{"formula": "CaTiZnGa", "sg": "F-43m", "xc": "LDA", "remark": "doubtful", "heat of formation [eV per atom]": -0.15}
{"formula": "Sc₃SbSe₂Te₄", "sg": "R3m", "xc": "r2SCAN+D3(BJ)", "heat of formation [eV per atom]": -1.24}